First-principles data

* the aqueous cleavage of the Ge-N bond of GeF3-NHGe(OH)3 (a cluster model of the oxidised surface of a nitride of Ge) by OH⁻, 3 further explicit waters, etchant at 1 mol/L, associative path: PBE0-D3(BJ)/SMD//B3LYP-D4 (remark: this method missed its lab check) ΔG of TS5 (Ge–N cleavage) vs. separated reactants at 25 °C -92.9 kJ/mol, product-complex free energy at 25 °C, referenced to the free reactants -109.9 kJ/mol
* the aqueous cleavage of the Si-N bond of Si(NH2)2F-N(SiH3)2 (a cluster model of silicon nitride) by H3PO4 with H3O⁺, 3 further explicit waters, etchant at 1 mol/L, its parts already together, associative path: LC-ωPBE-D3(BJ)/SMD//B3LYP-D4 (remark: this method missed its lab check) ΔG(TS5) vs. separated reactants (2 H transfers, 25 °C) -70.3 kJ/mol, Gibbs free energy at 25 °C of adduct intermediate Int5 referenced to the infinitely separated reactants -104.1 kJ/mol, ΔG(isolated reactants → TS6) at 25 °C with the Si-N bond breaking in TS6 -76.6 kJ/mol, product-complex free energy at 25 °C, referenced to the free reactants -101.0 kJ/mol